[ωB97X-D3(BJ)] gaseous SiMeCl3, name: trichloro(methyl)silane: Si-C distance = 1.840 Å, Si-Cl distance (center to ligand) = 2.035 Å, C-Si-Cl angle = 111 degrees, Cl-Si-Cl angle = 108 degrees